Computed values

Task: estimate the rVV10 result for a sheet of Sn2Pt2SSe7 (space group Cm) (1 layer) (remark: doubtful).
Answer: ionization potential 5.7 eV

Q: What does r2SCAN meta-GGA give for neutral v_O in LaCoO3 (lanthanum cobaltite) (space group R-3c) (cell size N_atoms = 40)?
A: The total spin magnetic moment of the cell is 14 μB and the highest spin moment of any atom is 2.142 μB.

Task: estimate the HSE06 hybrid DFT result for K_Sr (site 2 of 2) in Sr3ScTa2O9 (space group P-3m1) (sublattice concentration 1/6).
Answer: substitution energy E_sub 0.4 eV

Task: estimate the r2SCAN meta-GGA result for Ni_Ir in MoIr3 (space group P63/mmc) (sublattice concentration 1/18).
Answer: unit cell dimension a 5.486 Å, c 4.377 Å, mean dopant-site bond length (CN = 12) 2.706 Å and volumetric strain based on volume per atom -0.838 %

Task: estimate the TASK result for MgLaCu2 (space group P63/mmc).
Answer: average DOS within approximately ±0.2 eV of the Fermi level 0.664 states/eV per atom

Q: What does r2SCAN meta-GGA give for a (110) slab of FePd2Zn (around 8 angstroms thick, outermost zinc swapped out for silver)?
A: The average DOS within approximately ±0.2 eV of the Fermi level is 0.524 states/eV per atom and the highest spin moment of any atom is 3.332 μB.

Q: What does r2SCAN meta-GGA give for GeBiSbTe4 (space group P2)?
A: The unit cell dimension a is 7.382 Å, the b lattice parameter is 9.230 Å and the c is 7.395 Å.

Task: estimate the AM05 result for neutral Sr_i in SrRuCoO6 (space group P312) (cell size N_atoms = 27).
Answer: calculated energy separation between the highest filled and lowest empty states 0.000 eV

Task: estimate the r2SCAN meta-GGA result for neutral v_S (next to 3 Be and 1 Zn) in Be2Zn3S3Se2 (space group R3m) (cell size N_atoms = 40).
Answer: calculated width of the largest electronic gap close to E_F 1.808 eV and calculated energy separation between the highest filled and lowest empty states 1.808 eV

Task: estimate the r2SCAN meta-GGA result for FrAgF5 (space group C2/m).
Answer: closest atom–atom distance 1.910 Å

Task: estimate the r2SCAN meta-GGA result for Ti substituting for V in Mg2InVO6 (space group R3) (1 in 4).
Answer: calculated width of the largest electronic gap close to E_F 2.258 eV and calculated energy separation between the highest filled and lowest empty states 0.000 eV

Q: What does r2SCAN meta-GGA give for Al substituting for Ga in LaY2Ga6 (space group P-31m) (1 in 18)?
A: The unit cell dimension a is 7.319 Å, the c is 4.258 Å, the mean dopant-site bond length (CN = 3) is 2.449 Å and the volumetric strain based on volume per atom is 0.337 %.

Q: What does r2SCAN meta-GGA give for Pd2InSb (space group P21/c)?
A: The average DOS within approximately ±0.4 eV of the Fermi level is 0.284 states/eV per atom.

Task: estimate the HSE06 hybrid DFT result for the (001) surface of SrHN (space group Pnma) (11.1 Å film).
Answer: calculated band gap 1.9 eV

Task: estimate the GGA-PBEsol result for BaMn2Ge2 (space group I4/mmm).
Answer: heat of formation -0.3 eV/atom

Task: estimate the HSE06 hybrid DFT result for Ca2IrRhGa (space group C2).
Answer: mean atomic volume 20 A^3/atom